Simulation summary

| Formula | Space group | System | Theory | Remark | Result | measured |
|---|---|---|---|---|---|---|
| cubic GeTiO3 | - | - | DFT-r2SCAN | doubtful | hole conductivity effective mass (directional harmonic mean) 1.436 m0 | - |
| moissanite-6H (silicon carbide) | - | biaxial ε∥ = -1%, (10-10) plane | GFN1-xTB (tight binding) | - | hole conductivity effective mass (directional harmonic mean) 0.865 m0 | unstrained SiC (6H, P63mc): hole mass 1 m_e |
| monoclinic In3GaAl2N6 | Cm, monoclinic | biaxial ε∥ = +2%, (100) plane | DFT-PBE | - | hole conductivity effective mass (directional harmonic mean) 0.323 m0; energy relative to the unstrained structure 8.220 meV/atom; average in-plane normal stress (+ tensile, − compressive) 4.945 GPa | - |
| trigonal Al2InN3 | P-3m1, trigonal | under biaxial strain of +2% in the (0001) plane, other dimensions fixed | PBEsol+D3 | - | hole conductivity effective mass (directional harmonic mean) 0.796 m0 | - |
| tetragonal strontium lanthanum gallate | I4mm, tetragonal | biaxial ε∥ = -1.5%, (110) plane | PBE+D3 | doubtful | hole conductivity effective mass (directional harmonic mean) 2.267 m0 | - |
| monoclinic InGa3Al4N8 | Cm, monoclinic | under uniaxial strain of +1.5% in the [001] direction, other dimensions fixed | DFT-PBEsol | - | hole conductivity effective mass (directional harmonic mean) 0.738 m0; energy relative to the unstrained structure 2.532 meV/atom; σ_uniaxial (tensile > 0) 4.915 GPa | - |
| monoclinic InGa2N3 | Cm, monoclinic | uniaxial strain ∥ [010]: -1% | DFT-PBEsol | doubtful | hole conductivity effective mass (directional harmonic mean) 0.229 m0 | - |
| orthorhombic Ge2Si | Imma, orthorhombic | [001], [100] shear strain component = +2.25% | rev-vdW-DF2 | doubtful: the gap is so narrow that the bands may be inverted | hole conductivity effective mass (directional harmonic mean) 0.081 m0 | - |